Task: estimate the PBE result for trigonal AuInSn intermetallic (space group P3m1).
Answer: calculated band gap 0.00 eV

Q: What does PBE give for the (001) surface of RuIn3 (space group P42/mnm) (3.6 Å film) (remark: doubtful: so small a gap may close between the k-points)?
A: The calculated band gap is 0.04 eV.

Q: What does PBE+D3(BJ) give for a 2D form of monoclinic Hf₃ZrN₄Cl₄ (space group Cm) (2 monolayers)?
A: The calculated band gap is 2.14 eV.

Q: What does HSE06@PBE give for a (010)-oriented surface of monoclinic HfO₂ (space group P2₁/c) (thickness t = 5.2 Å)?
A: The calculated band gap is 3.43 eV.
In the lab, bulk HfO2 (monoclinic, P21/c) shows a band gap of 6.0 eV (approximate).

Task: estimate the LDA result for Cs₂AgSbCl₆ double perovskite (space group Fm3̄m).
Answer: calculated band gap 0.96 eV

Q: What does PBEsol give for GeSnO4 (space group P21/c)?
A: The calculated band gap is 0.70 eV.

Q: What does HSE06 give for a (112̄0)-oriented surface of hexagonal-diamond Ge (d_slab = 8.1 Å, hydrogen termination)?
A: The calculated band gap is 1.99 eV.

Task: estimate the HSE06@PBE result for the (010) surface of HfZrO4 (space group P21/m) (7.2 Å film).
Answer: calculated band gap 5.51 eV